Simulation summary

According to r2SCAN, the (010) surface of FeNi$_3$B$_4$ (No. 38) (7.1 Å film) has a DOS within ~0.2 eV of E$_F$ of 0.350 states/eV per atom, a degree of spin polarisation around E$_F$ of 9.76 % and a max. atomic spin moment m$_s$ of 2.149 μ_B.
At the PBE level, the (001) surface of rutile RuO$_2$ (15.5 Å film) shows a DOS within ~0.2 eV of E$_F$ of 0.477 states/eV per atom.
According to r2SCAN, the (010) surface of FeSb$_2$ (No. 58) (16.1 Å film) (remark: doubtful) has a DOS within ~0.2 eV of E$_F$ of 0.313 states/eV per atom.
At the PBEsol level, PdNi$_2$ (No. 164) shows a DOS within ~0.2 eV of E$_F$ of 1.659 states/eV per atom, an average Fermi velocity of 2.596 10⁵ m/s, a degree of spin polarisation around E$_F$ of -77.39 %, a max. atomic spin moment m$_s$ of 0.781 μ_B, a G$_H$ of 87.74 GPa and a Young's modulus (Voigt–Reuss–Hill average) of 231.0 GPa.
According to LDA, the (101) surface of CuAl2-type FeSn$_2$ (8.1 Å film) (remark: not the ground state) has a DOS within ~0.2 eV of E$_F$ of 0.834 states/eV per atom, a degree of spin polarisation around E$_F$ of -32.93 % and a max. atomic spin moment m$_s$ of 1.900 μ_B.
At the PBEsol level, the (11-20) surface of ZrTi$_2$C (No. 194) (7.6 Å film) shows a DOS within ~0.2 eV of E$_F$ of 0.951 states/eV per atom.
According to optB88-vdW, TaSnSe$_2$S$_2$ (No. 6) has a DOS within ~0.2 eV of E$_F$ of 0.387 states/eV per atom.
According to optB88-vdW, Be$_2$MnCo (No. 225) has a DOS within ~0.2 eV of E$_F$ of 0.399 states/eV per atom, an average Fermi velocity of 4.610 10⁵ m/s, a degree of spin polarisation around E$_F$ of -23.33 % and a max. atomic spin moment m$_s$ of 2.547 μ_B.
According to LDA, the (010) surface of ScTiN$_2$ (No. 59) (8.8 Å film) has a DOS within ~0.2 eV of E$_F$ of 0.196 states/eV per atom.
At the PBE level, LaCu$_2$Ge$_2$ (No. 139) shows a DOS within ~0.2 eV of E$_F$ of 0.288 states/eV per atom.
At the PBE level, the (110) surface of TiMoN (No. 109) (5.9 Å film) shows a DOS within ~0.2 eV of E$_F$ of 0.957 states/eV per atom.
At the PBEsol level, the (001) surface of anatase IrO$_2$ (No. 141) (12.1 Å film) shows a DOS within ~0.2 eV of E$_F$ of 0.742 states/eV per atom.